First-principles data

Sr2CaSnTe4 in P2/m | r2SCAN | ⟨ε∞⟩ 7.500 | directionally averaged long-wavelength refractive index 2.739
rhombohedral CsRhTe2 in No. 166 | PBEsol (remark: doubtful) | ⟨ε∞⟩ 17.60 | mean κ_lat (T = 300 K) 1.912 W/(m K) | lattice contribution to the thermal conductivity normal to the c axis at 300 K 2.299 W/(m K) | lattice thermal conductivity in the c direction at 300 K 1.139 W/(m K) | isotropic average of the lattice thermal conductivity tensor at 300 K in the absence of isotopic disorder 1.919 W/(m K) | directionally averaged long-wavelength refractive index 4.195
wurtzite CdTe in No. 186 | PBEsol (remark: doubtful) | ⟨ε∞⟩ 8.665 | directionally averaged long-wavelength refractive index 2.944; vs expt.: CdTe (F-43m): refractive index = 2.6 (approximate); CdTe (sphalerite, F-43m): electronic permittivity = 7.21
tetragonal Zn2GeO4 in No. 121 | r2SCAN+D3(BJ)-ATM | ⟨ε∞⟩ 3.350 | directionally averaged long-wavelength refractive index 1.830 | signed birefringence (nε − nω) 0.014; vs expt.: Zn2GeO4 (hexagonal, R-3): refractive index = 1.802 (at 589 nm, along c)
BiSb3Si2O10 in P1 | PBEsol | ⟨ε∞⟩ 4.857 | directionally averaged long-wavelength refractive index 2.204
YAgSn2S4 in P2/m, -2% uniaxial strain along [001] | PBEsol (remark: doubtful) | ⟨ε∞⟩ 13.54 | directionally averaged long-wavelength refractive index 3.680
2H-BaNiO3, under biaxial strain of +3% in the (0001) plane, other dimensions fixed | r2SCAN | ⟨ε∞⟩ 5.359 | directionally averaged long-wavelength refractive index 2.315
tetragonal AgPN2 in No. 122 | r2SCAN+D3(BJ)-ATM | ⟨ε∞⟩ 5.513 | directionally averaged long-wavelength refractive index 2.348 | signed birefringence (nε − nω) -0.057